DFT-PBE predicts that ordered Ga0.5Al0.5N (R3m, No. 160) has a volume of 11.2 Å³/atom.